Calculated properties

At the r²SCAN level, a pair made of a Ga vacancy and the H interstitial in cubic GaP (charge -2, atom: Ga with 4 P at 2.31 to 2.39 Å, 3.8 Å from the defect) shows a Bader charge of Ga (ground state) of 0.77 e and a change in the Bader charge of Ga (from the perfect crystal) of -0.03 e. According to r2SCAN+rVV10, the reaction Ge2H5* + H* → GeH2* + GeH4(g) (elimination from an adsorbed fragment; the group's GeH3 leaves with the other site's H, and its Ge atom bonds to that site) at two bonded surface atoms (Si-Ge2H5 and Si-H) on Si(110) slab with the remaining surface sites capped by H atoms (computational cell spanning 1.25 nm^2) (remark: its k-points omit Γ, so the gap may be too wide) has a highest occupied level of the slab (before the step, relative to vacuum) of -5.32 eV, a lowest unoccupied level of the slab (before the step, relative to vacuum) of -3.26 eV, a highest occupied level of the slab (after the step, with any gaseous product gone, relative to vacuum) of -5.10 eV and a lowest unoccupied level of the slab (after the step, with any gaseous product gone, relative to vacuum) of -3.17 eV. At the optB88-vdW//rev-vdW-DF2 level, Mo(NH2)(PF3)4* → Mo(PF3)4* + NH2* on the Mo/N-terminated β-Mo2N(001) surface (remark: the same calculation in rev-vdW-DF2 missed its lab check; only an estimate, as no saddle converged) shows an activation barrier from the adsorbed reactant of 1.02 eV. According to HSE06-D3(BJ)//r2SCAN+rVV10, the etch step (*NH)2(*O)SiF + HF(g) + NH3(g) → (*NH)2SiF2 + *OH + NH3(g) (HF breaking the Si-O back bond, with NH3 as the proton's relay) on amorphous Si2N2O terminated with 1.7 NH2, 3.4 OH and 3.4 NH groups per nm² (on the Si atom starting with Si–F (1.59 Å), Si–O (1.64 Å) and Si–N (1.69, 1.71 Å) bonds, rupture of the 1.64 Å bond, 1.18 nm² per cell) (remark: r2SCAN+rVV10 missed its lab check on barriers; its edge-sharing tetrahedra may be unusually reactive; one patch of a glass that a learned potential made; one site of one small amorphous model; the surface is metastable, as it has a lower form) has a transition-state energy (relative to the separated reactants) of -0.25 eV and a reverse barrier (from the adsorbed products) of 0.76 eV. According to r²SCAN, Ti at the (114)[1-10] Σ9 STGB of fcc Rh (solute concentration per unit boundary area: 0.82 nm⁻²) (remark: this method missed its lab check) has a segregation energy from its most stable site in bulk Rh (negative if bound) (most stable site) of -0.30 eV. According to GGA-PBEsol, the band of the Ga-O stretch of O bonded to Ga and Si (one mode per cell) at the reacting site before the step O-H* + O-SiH2(NEt2)* → (O)2SiH2* + HNEt2 (earlier: SiH2(NEt2)2 binds at O-H and loses NEt2 as HNEt2) on amorphous InGaZnO4 with 6.9 OH/nm² (slab model with a cell area of 1.2 nm²) (remark: not checked against measurements; one small patch, and a learned potential made the glass; rough, from few k-points) has an infrared intensity (per cell, summed over both in-plane directions) of 12 km/mol. According to HSE06 ΔSCF on r2SCAN+rVV10 geometries, a C atom (in C6H18HfN3; bonded to 3 H and N; one of 6 alike) of the adsorbed product of the step Hf(NMe2)4 → Hf(NMe2)3* + NMe2* on bare (-111) surface of monoclinic ZrO2 (surface coverage 0.75 nm⁻²) (remark: not checked against measurements; the product may have lower forms) has a core-level C 1s binding-energy shift (relative to C bonded to 3 H and N in gaseous Hf(NMe2)4, a mean over 8 such atoms) of -0.14 eV. At the PBEsol (partly with r2SCAN force constants) + T-matrix level, Sc on Si's site in 4H-SiC (P63mc) (4H polytype, quasi-cubic (k) Si site, charge -1) (remark: not checked against measurements; the defect's scattering is probably a little low; a charged defect's resonance can depend on the cell's size; from a small supercell, whose images affect the defect strongly) shows a lowest resonant phonon-scattering frequency (sharp or broad, from the scattering phase shifts) of 5.2 THz. At the HSE06 level, a pair made of N replacing O and W replacing In in cubic In2O3 (most favourable atomic arrangement for each defect charge) (remark: not checked against measurements) shows a lowest principal value of the elastic dipole (positive if it expands the crystal) (charge +2, Fermi level at the valence band top) of -2.7 eV, a middle principal value of the elastic dipole (positive if it expands the crystal) (charge +2, Fermi level at the valence band top) of -2.3 eV and a highest principal value of the elastic dipole (positive if it expands the crystal) (charge +2, Fermi level at the valence band top) of 0.2 eV. According to r2SCAN+rVV10, a hexagonal wurtzite AlN(0001) slab between the O-terminated (101) surfaces of two IrO2 electrodes shorted together (8 cation planes thick, rutile IrO2 strained to fit the film, single domain, polarized from bottom to top, with one N vacancy in the outermost layer at the top interface, one per 50 Å², neutral cell, planes counted from the interface that the polarization points away from) (remark: not checked against measurements; an electrode reconstructed) has an out-of-plane polar cation-anion offset in cation plane 1 of 0.99 Å, an out-of-plane polar cation-anion offset in cation plane 2 of 0.58 Å, an out-of-plane polar cation-anion offset in cation plane 3 of 0.58 Å, an out-of-plane polar cation-anion offset in cation plane 4 of 0.58 Å, an out-of-plane polar cation-anion offset in cation plane 5 of 0.58 Å and an out-of-plane polar cation-anion offset in cation plane 6 of 0.58 Å. At the LAK on r2SCAN geometries level, Mg-substituted 3C-SiC (F-43m) at a doping level of 1.5×10²¹ atoms/cm³ (3.12% of Si lattice positions) (neutral dopants in a periodic supercell, undoped r2SCAN lattice parameters, without SOC) (remark: not checked against measurements; its carriers are neither clearly free nor bound; the valence band edge is ill-defined) shows a calculated mean energy of the second-lowest minority-spin impurity band in the gap (above the valence band edge) of 0.55 eV, a calculated bottom of the second-lowest minority-spin impurity band in the gap (above the valence band edge) of 0.49 eV, a calculated top of the second-lowest minority-spin impurity band in the gap (above the valence band edge) of 0.62 eV, a filling of the second-lowest minority-spin impurity band in the gap of 3 %, a share on Mg of the second-lowest minority-spin impurity band in the gap of 5 % and a share on Mg's neighbors of the second-lowest minority-spin impurity band in the gap of 44 %. According to ωB97M-V/C-PCM//B3LYP-D4, the aqueous cleavage of the Si-O bond of SiH3-OH by F⁻ (3 further explicit waters, etchant at 1 mol/L, associative path) (remark: this method missed its lab check) has a Gibbs energy of the product complex relative to the separated reactants (25 °C) of 86.2 kJ/mol. According to ωB97M-V//ωB97X-D3(BJ), the gas-phase dissociative electron attachment e⁻ + RhCp(vtms)(CO) → Rh(vtms)(CO)⁻ + Cp (vtms: vinyltrimethylsilane) (remark: not checked against measurements) has a thermochemical threshold energy at 0 K of 1.83 eV. According to optB88-vdW on rev-vdW-DF2 geometries, an ordered monolayer of the phosphonic acid C4H11O3P (R-PO(OH)2 → RPO3H* + ½ H2, R = butyl) on clean Ru(10-10) (coverage 3.49 molecules nm⁻², 2 per surface cell) (remark: this kind of calculation missed its lab check; such changes were mostly too negative; noisy by about 0.05 eV) has a change in work function on coating of -1.36 eV. At the r²SCAN level, La on Hf's site next to N on O's site in HfO2 (Pca21) (in its lowest form at each charge) (remark: not checked against measurements) shows a lowest principal value of the elastic dipole (positive if it expands the crystal) (charge 0) of 13.8 eV, a middle principal value of the elastic dipole (positive if it expands the crystal) (charge 0) of 16.5 eV and a highest principal value of the elastic dipole (positive if it expands the crystal) (charge 0) of 29.4 eV. According to r²SCAN, an O vacancy with added N near the interface of amorphous HfO2 on amorphous SiO2 (0.8 Å into the amorphous SiO2 from interface 1) (remark: one site in one model; shallow levels aren't counted) has a stable charge with the Fermi level at the VBM of amorphous HfO2 of 0.00 e and a stable charge with the Fermi level at the CBM of amorphous HfO2 of -1 e. According to r²SCAN, an In atom (bonded to 6 O; 3.88 Å from the defect) at interstitial H (charge +1; as a hydroxyl; nearest metals Zn at 2.4 Å, In at 2.7 Å, In at 2.8 Å, In at 3.0 Å and In at 3.5 Å) in amorphous In-Zn oxide (In:Zn = 5:1) (remark: not checked against measurements; a learned potential made the glass; without the cell's charged background, about 0.2 eV higher per unit of positive charge; with the core hole its sign may differ) has an initial-state In 1s binding-energy shift (relative to its element's mean in the defect-free film) of -0.64 eV and an initial-state In 1s binding-energy shift (relative to the same atom without the defect) of 0.02 eV. According to HSE06, interstitial Ag in GaAlSb2 (P-4m2) (an ordered alloy, with the pure elements as reservoirs) (remark: a lower state may be missing; not checked against measurements) has a formation energy with Fermi level in mid gap of 1.26 eV, a most stable charge with Fermi level in mid gap of 1 e and a formation energy with Fermi level at valence band top (charge +1) of 0.71 eV. At the PBEsol on HSE06 geometries level, interstitial H (charge -1; 1.0 Å into the amorphous Si3N4 from the interface at the N face (000-1) of GaN; nearest its centre are H at 0.0 Å, Si at 1.5 Å and H at 2.2 Å) in a stack of Si3N4 on polar GaN surfaces (remark: atoms' shifts narrowly missed their lab check; one small model of the interface) shows an initial-state N 1s binding-energy shift caused by the defect (one atom 2.8 Å from the defect's centre) of -0.31 eV, an initial-state Si 2p binding-energy shift caused by the defect (one atom 3.0 Å from the defect's centre) of -0.68 eV, an initial-state N 1s binding-energy shift caused by the defect (one atom 3.0 Å from the defect's centre, the lower in value of 2 sorts there) of -0.44 eV, an initial-state N 1s binding-energy shift caused by the defect (one atom 3.0 Å from the defect's centre, the higher in value of 2 sorts there) of -0.35 eV, an initial-state Ga 2p binding-energy shift caused by the defect (one atom 3.0 Å from the defect's centre) of -0.51 eV and an initial-state N 1s binding-energy shift caused by the defect (one atom 3.1 Å from the defect's centre) of -0.34 eV. According to a mean-field microkinetic model on rev-vdW-DF2 (worse than guessing on published processes), the thermal ALD cycle Ni(CO)4 → purge → Si2H6 → purge for NiSi2 on the Si-terminated (111) surface of NiSi2 (doses: 10 Pa for 2 s then 100 Pa for 10 s, with 5 s purges) (remark: this model missed its lab check; growth from the precursor alone may be false; the model has no sink for the precursor's carbon, so any that stays limits growth; no sign that the precursor is stable; rests on which adsorbates are assumed to crowd each other) has a highest temperature of the ALD window (scanned from 50 to 400 °C) of 275 °C. According to TASK on r2SCAN geometries, β-Ga2O3 (C2/m) with 5.56% Se occupancy of the O sublattice (N_Se = 3.2×10²¹ cm⁻³) (neutral dopants repeated periodically, site with 3 Ga neighbors of which 1 tetrahedral, r2SCAN lattice constants of the undoped host, SOC neglected) (remark: not checked against measurements) has a number of free carriers per dopant in the host's bands of 0.00. At the LDA level, Ca-Ti co-doped h-BN-like AlN (8.33% Ca, 8.33% Ti of cation sites), constrained to be planar (in-plane lattice fixed to that of wurtzite (0001) at -3% biaxial strain, one Al40Ca4Ti4N48 special quasirandom structure) (remark: not checked against measurements) shows a lattice constant a of 3.067 Å and a lattice constant c of 4.598 Å. According to r2SCAN+rVV10, the reaction H* + H* → H2(g) (recombinative desorption) at two bonded surface atoms (In-H and Sb-H) on otherwise bare InSb(110) (1.80 nm² simulation cell) (remark: not checked against measurements) has a reaction energy (to the separated products) of -0.32 eV, a reaction energy (to the adsorbed products, before desorption) of -0.39 eV and a desorption energy of the gaseous product of 0.07 eV. At the r2SCAN+rVV10//rev-vdW-DF2 level, the reaction MoO2(acac)2* → MoO2(CH3C(O)CHC(CH2)O)(acac)* + H* on Mo(321) precovered with 1.2 acac per nm² (1.67 nm² cell, acac: acetylacetonate) (remark: the same calculation in rev-vdW-DF2 missed its lab check on clean surfaces' barriers) shows an activation barrier from the adsorbed reactant of 1.03 eV and an energy of the transition state relative to the gas-phase reactant of -5.96 eV.